First-principles data

c-indium sesquioxide, Mn incorporated on the In sublattice (MnIn), In(C2) site, +1 charge state, 3 unpaired electrons / HSE / d_Mn–O (2 nearest O): 1.94 Å / stretching force constant between manganese and each of its 2 nearest oxygen atoms: 4.1 eV/Å² / d(Mn–O) for the 3rd–4th nearest O atoms: 1.99 Å / spring constant for stretching between manganese and the 3rd to 4th closest oxygen atoms: 1.9 eV/Å² / manganese–oxygen separation for the 5th to 6th closest neighbouring oxygen atoms: 2.00 Å / bond-stretching force constant k between Mn and its 5th through 6th closest O atoms: 2.6 eV/Å²